Simulation summary

When Al3VO6 in R3 is calculated with r²SCAN+U, with HSE06's ε∞, the highest Γ-point phonon frequency including LO–TO splitting is 859 cm^-1 and the maximum refractive index n over all polarization directions is 1.89.

When double perovskite Ca2NiO6W is calculated with r²SCAN+U, with HSE06's ε∞, the highest Γ-point phonon frequency including LO–TO splitting is 829 cm^-1.

We ran r²SCAN, with HSE06's ε∞ on Ba3NiO4 in R3c, rhombohedral and found that its highest Γ-point phonon frequency including LO–TO splitting is 627 cm^-1 and its static birefringence is 0.937.

When Sr2MnTiO5 in Ima2 is calculated with r²SCAN+U, with HSE06's ε∞, the highest Γ-point phonon frequency including LO–TO splitting is 777 cm^-1 and the maximum refractive index n over all polarization directions is 2.12.

We ran r²SCAN+U, with HSE06's ε∞ on CLiMnNa2O7P in P1, triclinic and found that its highest Γ-point phonon frequency including LO–TO splitting is 1562 cm^-1.

We ran r²SCAN+U, with HSE06's ε∞ on Mn2FeTaO6 in R3 and found that its highest Γ-point phonon frequency including LO–TO splitting is 750 cm^-1 and its maximum refractive index n over all polarization directions is 2.27.

When Y3WO7 in Cmcm is calculated with r²SCAN+U+rVV10, with HSE06's ε∞, the highest Γ-point phonon frequency including LO–TO splitting is 841 cm^-1 and the total width of the hyperbolic bands is 397 cm^-1.

When Gd2O5Zr in C2/c, monoclinic is calculated with r²SCAN, with HSE06's ε∞, the highest Γ-point phonon frequency including LO–TO splitting is 726 cm^-1 and the maximum refractive index n over all polarization directions is 2.04.

We ran r²SCAN+U, with HSE06's ε∞ on CaMo2O4 in Fd-3m and found that its highest Γ-point phonon frequency including LO–TO splitting is 618 cm^-1.

When ZnNi9O10 in P-1 is calculated with r²SCAN+U, with HSE06's ε∞, the highest Γ-point phonon frequency including LO–TO splitting is 591 cm^-1.

We ran r²SCAN+U, with HSE06's ε∞ on Fe2O5Te in P21/c, monoclinic and found that its highest Γ-point phonon frequency including LO–TO splitting is 789 cm^-1 and its maximum refractive index n over all polarization directions is 2.29.

When strontium copper tellurate in I4/m, tetragonal is calculated with r²SCAN+U, with HSE06's ε∞, the highest Γ-point phonon frequency including LO–TO splitting is 754 cm^-1 and the static birefringence is 0.196.

When gadolinium zirconate pyrochlore is calculated with r²SCAN, with HSE06's ε∞, the highest Γ-point phonon frequency including LO–TO splitting is 769 cm^-1 and the maximum refractive index n over all polarization directions is 2.05.

When iron antimonate in Cmmm, orthorhombic is calculated with r²SCAN+U, with HSE06's ε∞, the highest Γ-point phonon frequency including LO–TO splitting is 794 cm^-1 and the dielectric factor 1/ε∞ − 1/ε0 in the Fröhlich coupling is 0.147.

When CaYO2(O2) in Cm is calculated with r²SCAN, with HSE06's ε∞, the highest Γ-point phonon frequency including LO–TO splitting is 1199 cm^-1 and the static birefringence is 0.459.

When LuO4W in P2/c, monoclinic is calculated with r²SCAN+U+rVV10, with HSE06's ε∞, the highest Γ-point phonon frequency including LO–TO splitting is 835 cm^-1 and the total width of the hyperbolic bands is 548 cm^-1.

When double perovskite MnNiO6Sc2 is calculated with r²SCAN+U, with HSE06's ε∞, the highest Γ-point phonon frequency including LO–TO splitting is 760 cm^-1 and the maximum refractive index n over all polarization directions is 2.39.

We ran r²SCAN, with HSE06's ε∞ on orthorhombic Gd2O5Ti and found that its highest Γ-point phonon frequency including LO–TO splitting is 881 cm^-1 and its maximum refractive index n over all polarization directions is 2.00.

When Gd3O6Y in R-3, rhombohedral is calculated with r²SCAN, with HSE06's ε∞, the highest Γ-point phonon frequency including LO–TO splitting is 614 cm^-1.

When O9TiV3 in C2/m, monoclinic is calculated with r²SCAN+U, with HSE06's ε∞, the highest Γ-point phonon frequency including LO–TO splitting is 1087 cm^-1 and the static birefringence is 0.787.

When CaFeLaO6Ta in Pc, monoclinic is calculated with r²SCAN+U, with HSE06's ε∞, the highest Γ-point phonon frequency including LO–TO splitting is 765 cm^-1.

When BaCrO6Re in P312, trigonal is calculated with r²SCAN, with HSE06's ε∞, the highest Γ-point phonon frequency including LO–TO splitting is 802 cm^-1 and the static birefringence is 0.0067.

When CuMoO4-III in P-1 is calculated with r²SCAN+U, with HSE06's ε∞, the highest Γ-point phonon frequency including LO–TO splitting is 950 cm^-1 and the maximum refractive index n over all polarization directions is 2.40.

When O6VY3 in Ia-3, cubic is calculated with r²SCAN+U, with HSE06's ε∞, the highest Γ-point phonon frequency including LO–TO splitting is 640 cm^-1.

We ran r²SCAN+U+rVV10, with HSE06's ε∞ on Fe4Mn3O24V6 in P-1, triclinic and found that its highest Γ-point phonon frequency including LO–TO splitting is 1013 cm^-1.

We ran r²SCAN+U, with HSE06's ε∞ on F8Li5Mn in Cmmm, orthorhombic and found that its highest Γ-point phonon frequency including LO–TO splitting is 685 cm^-1 and its static birefringence is 1.21.

When FeVMoO7 in P-1 is calculated with r²SCAN+U, with HSE06's ε∞, the highest Γ-point phonon frequency including LO–TO splitting is 1043 cm^-1.

We ran r²SCAN+U+rVV10, with HSE06's ε∞ on YMoO3 in Pnma and found that its highest Γ-point phonon frequency including LO–TO splitting is 694 cm^-1 and its static birefringence is 0.796.

We ran r²SCAN+U, with HSE06's ε∞ on calcite-type iron borate and found that its highest Γ-point phonon frequency including LO–TO splitting is 1377 cm^-1.

We ran r²SCAN, with HSE06's ε∞ on As3Ba5O13 in P63/m, hexagonal and found that its highest Γ-point phonon frequency including LO–TO splitting is 854 cm^-1 and its width of the negative-permittivity region between 770 and 1250 cm⁻¹ is 47.9 cm^-1.